DFT (r2SCAN) run on a-In–Ga–Zn–O with cation ratio In:Ga:Zn = 2:1:3, Ga atom (with a share of the trapped electrons; neighbours O at 1.88, 1.93 and 1.96 Å; nearest metal Zn at 2.65 Å; 1.74 Å from the defect) at an O vacancy holding one H (charge -1; as H on metal; the missing O was bonded to 1 In, 1 Ga and 1 Zn; nearest metals Zn at 1.7 Å, Ga at 1.7 Å, In at 2.3 Å, In at 2.8 Å and Zn at 3.2 Å) (remark: a learned potential made the glass; it may ionize in a larger cell; metals trap two of the electrons, and in HSE06 such forms are almost never as stable as charge +1) finished: defect-induced increase in the s-electron population of the atom's sphere = 0.10
DFT (r2SCAN) run on amorphous In-Ga-Zn oxide (In:Ga:Zn = 2:3:1), In atom (with a share of the trapped electrons; neighbours O at 2.18, 2.20, 2.28, 2.45 and 2.45 Å; nearest metal Ga at 2.65 Å; 4.14 Å from the defect) at interstitial H (charge -1; as a hydroxyl; nearest metals Ga at 2.4 Å, Zn at 2.6 Å, In at 2.8 Å, Ga at 3.0 Å and Ga at 3.1 Å) (remark: a learned potential made the glass; metals trap two of the electrons, and in HSE06 such forms are almost never as stable as charge +1; includes a lasting rearrangement of the glass) finished: defect-induced increase in the s-electron population of the atom's sphere = 0.11